Computed values

Task: estimate the transition-state theory on optB88-vdW//r2SCAN+rVV10 result for the reaction O-H* + Hf(MeCp)2Me(OMe) → O-Hf(MeCp)2Me* + MeOH (Hf(MeCp)2Me(OMe) = methoxo(methyl)bis(methylcyclopentadienyl)hafnium) at a full inhibitor layer of ethanol (bound by EtOH + OH* → C2H5O* + H2O; 5.9 per nm²), less one molecule per cell, on a-HfO2 (6.7 OH/nm²) (1.19 nm² cell, gas at 10 Pa) (remark: not checked against measurements; a spectator ligand has slipped on or left its metal; one patch of a glass that a learned potential made; with estimated vibrations).
Answer: log10 of the net rate per site in s⁻¹, ignoring competing reactions (150 °C) -24.3, log10 of the net rate per site in s⁻¹, ignoring competing reactions (250 °C) -20.4 and log10 of the net rate per site in s⁻¹, ignoring competing reactions (350 °C) -17.8

Task: estimate the transition-state theory on r2SCAN+rVV10 result for H2 adsorbed on TiN(111), with a full layer of O in the places of the next N, and H on one O in three, carrying the product of O-H* + RuCpEt(CO)2 → O-RuEt(CO)2* + CpH (0.93 nm² cell, gas at 10 Pa) (remark: not checked against measurements; the precursor's own reaction is doubtful).
Answer: log10 of the equilibrium fractional coverage by the intact molecule, ignoring reactions (250 °C) -7.7